Computed values

Q: What does crystal optics for second-harmonic generation (r2SCAN's bands, shifted to HSE06's gap) give for LiHg(BF4)F2 (space group P1) (wavelength: 532)?
A: The birefringence at 532 nm is 0.072 and the short-wavelength limit of phase matching is 198 nm.

Task: estimate the crystal optics for second-harmonic generation (r2SCAN's bands, shifted to HSE06's gap) result for Li6O(PO4)Br (space group No. 216).
Answer: birefringence at 532 nm 0.000